HSE06 with spin–orbit coupling predicts that monoclinic ScTaS4 in P2/m has a undoped carriers of each sign (600 K) of 1.2e+17 per cm³ and a undoped carriers of each sign (900 K) of 2.4e+18 per cm³.

HSE06 with spin–orbit coupling predicts that triclinic SrSi7P10 in P1 has a undoped carriers of each sign (900 K) of 3.3e+16 per cm³.

HSE06 with spin–orbit coupling predicts that pyrite-type silicon diphosphide has a undoped carriers of each sign (300 K) of 4.2e+20 per cm³, a undoped carriers of each sign (600 K) of 4.4e+20 per cm³ and a undoped carriers of each sign (900 K) of 4.8e+20 per cm³.

r2SCAN with spin–orbit coupling predicts that tetragonal KInTe2 in I4/mcm (remark: The undoped crystal's own electrons and holes change the coefficient by 10 μV/K or more up to 10¹⁸ per cm³ at 900 K, and the second set's often at heavier doping and lower temperature too. Those values hang on the gap, and on giving electrons and holes the same relaxation time. r2SCAN usually makes a gap too narrow. HSE06 gives these bands a gap of 1.58 eV) has a undoped carriers of each sign (900 K) of 5e+16 per cm³.

r2SCAN with spin–orbit coupling gives orthorhombic La2ZnSnS5 in Cmc21 (remark: The undoped crystal's own electrons and holes change the coefficient by 10 μV/K or more up to 10¹⁹ per cm³ at 900 K, and the second set's often at heavier doping and lower temperature too. Those values hang on the gap, and on giving electrons and holes the same relaxation time. r2SCAN usually makes a gap too narrow. HSE06 gives these bands a gap of 1.09 eV) a undoped carriers of each sign (600 K) of 6e+16 per cm³ and a undoped carriers of each sign (900 K) of 1.5e+18 per cm³.

r2SCAN with spin–orbit coupling gives monoclinic ordered CuGa0.5Al0.5SeS in C2 a undoped carriers of each sign (900 K) of 1.4e+16 per cm³.

r2SCAN with spin–orbit coupling predicts that monoclinic RbCuPdSe5 in P21/m (remark: The undoped crystal's own electrons and holes change the coefficient by 10 μV/K or more up to 10¹⁸ per cm³ at 900 K, and the second set's often at heavier doping and lower temperature too. Those values hang on the gap, and on giving electrons and holes the same relaxation time. r2SCAN usually makes a gap too narrow. HSE06 gives these bands a gap of 1.75 eV) has a undoped carriers of each sign (600 K) of 6.1e+15 per cm³ and a undoped carriers of each sign (900 K) of 4.9e+17 per cm³.

r2SCAN with spin–orbit coupling predicts that hexagonal LiHoGe in P-62m (remark: The undoped crystal's own electrons and holes change the coefficient by 10 μV/K or more up to 10²⁰ per cm³ at 300 K, up to 10²⁰ at 600 K and up to 10²¹ at 900 K, and the second set's often at heavier doping and lower temperature too. Those values, of which some even have their sign reversed, hang on the overlap, and on giving electrons and holes the same relaxation time. r2SCAN can close a real gap. In the DFT code and without spin-orbit coupling, HSE06 gives these bands no gap) has a undoped carriers of each sign (300 K) of 4.6e+19 per cm³, a undoped carriers of each sign (600 K) of 8.4e+19 per cm³ and a undoped carriers of each sign (900 K) of 1.4e+20 per cm³.